Simulation summary

| formula | functional | contact coupling a of ¹³C at C1 [MHz] | nuclear memories per centre | Ramsey time T2* [µs] | Hahn-echo time T2 [ms] |
|---|---|---|---|---|---|
| NV⁻ in diamond with side Si at (−1, −1, 0)% strain, 0.7% ¹³C and 3.5% ²⁹Si | PBE (216 sites) and PyCCE | 140 | 0.254 | 2.50 | 1.36 |